DFT results

crystal; space group; theory; remark; formation energy [eV per atom]
orthorhombic SnTi3; -; MS1; doubtful: it includes the strain energy of another functional's geometry; -0.4
Hf2CN; P4/nmm; mBEEF; doubtful: it includes the strain energy of another functional's geometry; -1.5
CrSb3Se8; R-3m, no. 166; revTPSS; doubtful: it includes the strain energy of another functional's geometry; -0.3
LaO6Sc3; R3, no. 146; r2SCAN; -; -3.8